DFT results

wurtzite GaN (P63mc), Zn on Ga's site, charge 0, spin 1/2, about Cs symmetry, nucleus: N with 3 Ga at 1.94 to 1.95 Å and 1 Zn at 2.15 Å, with the most spin / DD-PBE0 on HSE06 geometries / a_iso(¹⁴N) 14.5 MHz / dipolar hyperfine coupling T of ¹⁴N (A∥ = A_iso + 2T) 18.6 MHz / ¹⁴N nuclear quadrupole coupling constant 2.31 MHz / net spin within the atom's Voronoi cell 0.379 electrons
Si2N2O (Cmc21), O on N's site next to interstitial H, charge +1, spin 1/2, about C1 symmetry, nucleus: N with 3 Si at 1.69 to 1.75 Å, 2.53 Å from the atom with the most spin / DD-PBE0 on HSE06 geometries (remark: this charge is never the stable one) / a_iso(¹⁴N) 7.17 MHz / dipolar hyperfine coupling T of ¹⁴N (A∥ = A_iso + 2T) 1.99 MHz / ¹⁴N nuclear quadrupole coupling constant -2.33 MHz / net spin within the atom's Voronoi cell 0.032 electrons
β-silicon nitride, Al on the Si site paired with an O interstitial, charge +1, spin 1, about C1 symmetry, nucleus: N with 3 Si at 1.74 to 1.76 Å, 2.8 Å from the atom with the most spin / PBEsol on HSE06 geometries / a_iso(¹⁴N) 2.48 MHz / dipolar hyperfine coupling T of ¹⁴N (A∥ = A_iso + 2T) 3.00 MHz / ¹⁴N nuclear quadrupole coupling constant -1.22 MHz / net spin within the atom's Voronoi cell 0.116 electrons
w-aluminum nitride, B on the Al site paired with an Al vacancy defect, charge 0, spin 3/2, about C1 symmetry, nucleus: N with 1 B at 1.59 Å and 2 Al at 1.93 to 1.94 Å, with the most spin / PBEsol on HSE06 geometries / a_iso(¹⁴N) 6.88 MHz / dipolar hyperfine coupling T of ¹⁴N (A∥ = A_iso + 2T) 10.7 MHz / ¹⁴N nuclear quadrupole coupling constant 3.72 MHz / net spin within the atom's Voronoi cell 0.694 electrons
BN (F-43m), C on N's site, charge 0, spin 1/2, about C3v symmetry, nucleus: N with 4 B at 1.56 to 1.59 Å, 2.5 Å from the atom with the most spin, mean of 3 alike / r2SCAN on HSE06 geometries (remark: in a test radical the isotropic part was over 25% off the all-electron value) / a_iso(¹⁴N) 7.59 MHz / dipolar hyperfine coupling T of ¹⁴N (A∥ = A_iso + 2T) 3.33 MHz
C-type yttria, N on the O site, charge 0, spin 1/2, about C1 symmetry, nucleus: N with 4 Y at 2.29 to 2.42 Å, part of the defect and with the most spin / PBEsol on HSE06 geometries / a_iso(¹⁴N) 12.0 MHz / dipolar hyperfine coupling T of ¹⁴N (A∥ = A_iso + 2T) 32.1 MHz / ¹⁴N nuclear quadrupole coupling constant 5.88 MHz / net spin within the atom's Voronoi cell 0.776 electrons
HfZrO4 (HZO) (Pc, no. 7), N on the O site paired with an O vacancy defect, polar orthorhombic phase, Hf and Zr in alternate (001) planes, charge 0, spin 1/2, on the O site with 1 Hf and 2 Zr at a mean 2.11 Å and the O site with 2 Hf and 2 Zr at a mean 2.19 Å, about C1 symmetry, nucleus: N with 2 Zr at 2.07 to 2.23 Å and 2 Hf at 2.13 to 2.15 Å, part of the defect, 4.47 Å from the atom with the most spin / r2SCAN on HSE06 geometries (remark: in a test radical the isotropic part was over 25% off the all-electron value) / a_iso(¹⁴N) 4.72 MHz / dipolar hyperfine coupling T of ¹⁴N (A∥ = A_iso + 2T) 1.93 MHz
monoclinic gallium(III) oxide, N on the O site paired with a Ga vacancy defect, charge +3, spin 1/2, on the Ga site with 4 O at a mean 1.84 Å and the O site with 3 Ga at a mean 1.91 Å, about Cs symmetry, nucleus: N with 3 O at 1.32 to 1.33 Å, part of the defect and with the most spin / DD-PBE0 on HSE06 geometries / a_iso(¹⁴N) 124 MHz / dipolar hyperfine coupling T of ¹⁴N (A∥ = A_iso + 2T) 31.7 MHz / ¹⁴N nuclear quadrupole coupling constant -5.29 MHz / net spin within the atom's Voronoi cell 0.495 electrons
4H-SiC (P63mc), interstitial N, 4H polytype, charge +2, spin 1/2, about Cs symmetry, nucleus: N with 1 C at 1.27 Å and 2 Si at 1.84 Å, part of the defect and with the most spin / HSE06 / a_iso(¹⁴N) 21.3 MHz / dipolar hyperfine coupling T of ¹⁴N (A∥ = A_iso + 2T) 26.9 MHz / ¹⁴N nuclear quadrupole coupling constant 1.72 MHz / quadrupolar asymmetry parameter η_Q 0.35 / net spin within the atom's Voronoi cell 0.470 electrons / spin-up minus spin-down s occupation in the atom's PAW sphere 0.013 electrons
B4 zinc(II) oxide, N on the O site paired with a Zn vacancy defect, charge 0, spin 1/2, about C1 symmetry, nucleus: N with 1 O at 1.37 Å and 2 Zn at 1.99 Å, part of the defect and with the most spin / r2SCAN on HSE06 geometries (remark: this charge is never the stable one; in a test radical the isotropic part was over 25% off the all-electron value) / a_iso(¹⁴N) 63.6 MHz / dipolar hyperfine coupling T of ¹⁴N (A∥ = A_iso + 2T) 36.3 MHz
sapphire (aluminum oxide), N interstitial, charge +2, spin 1/2, about C1 symmetry, nucleus: N with 2 O at 1.33 to 1.37 Å and 1 Al at 1.92 Å, part of the defect and with the most spin / PBEsol on HSE06 geometries (remark: a lower, rearranged state exists) / a_iso(¹⁴N) 32.7 MHz / dipolar hyperfine coupling T of ¹⁴N (A∥ = A_iso + 2T) 38.6 MHz / ¹⁴N nuclear quadrupole coupling constant 5.29 MHz / net spin within the atom's Voronoi cell 0.605 electrons